First-principles data

monoclinic iron germanide, (010)-oriented surface by r²SCAN -> WF 4.80 eV